First-principles data

## ZrCoCuZn (space group #216)
PBEsol+SOC results
net moment: 0.11 μB per atom